When p-type conduction in NaCuO [I4/mmm, No. 139] is calculated with HSE06 with spin–orbit coupling (remark: The holes are so heavy that they may hop rather than move in bands, which the calculation assumes), the thermopower S with 1e+18 carriers/cm³ at 300 K is 736 uV/K, the thermopower S with 1e+19 carriers/cm³ at 300 K is 538 uV/K, the thermopower S with 1e+20 carriers/cm³ at 300 K is 341 uV/K and the thermopower S with 1e+21 carriers/cm³ at 300 K is 153 uV/K. We ran r2SCAN+U on NaCuOsO5 [C2/c, No. 15] and found that its electric field gradient (EFG) V_zz at osmium nuclei is 38.2 ×10²¹ V/m², its asymmetry parameter η of the Os EFG tensor is 0.20, its magnitude of C_Q(Os) is 793 MHz and its highest Os NQR frequency is 399 MHz. We ran DFT-r2SCAN on the 193Ir Mössbauer parameters of MoCrIr2 [P4/mmm, No. 123] and found that its nuclear quadrupole splitting of Ir is 1.21 mm/s, its electric field gradient (EFG) V_zz at iridium nuclei is 7.87 ×10²¹ V/m² and its asymmetry parameter η of the Ir EFG tensor is 0.00. When the 193Ir Mössbauer spectrum of Zr6IrPd5 [Immm] is calculated with DFT-r2SCAN, the nuclear quadrupole splitting of Ir is 0.52 mm/s, the electric field gradient (EFG) V_zz at iridium nuclei is 3.35 ×10²¹ V/m² and the asymmetry parameter η of the Ir EFG tensor is 0.31.